Simulation summary

tetragonal SnHfSr2O6 (I4/m, #87) | mBJ | theoretical direct band gap: 5.717 eV
ScAgZr2O6 (I-42m) | PBEsol | theoretical direct band gap: 1.980 eV